Formula  Case  Method  Remark  Equilibrium charge state [e]
an extra Sr atom in organosilicate glass (SiCOH) with two methyl groups to three Si  Fermi level at mid-gap  HSE06 on r²SCAN geometries  not checked against measurements; the glass is a bond-switching model  2
extra Ca atom in H-free amorphous silicon oxycarbide with 9% C  Fermi level at mid-gap  r²SCAN  not checked against measurements; the glass is a bond-switching model  2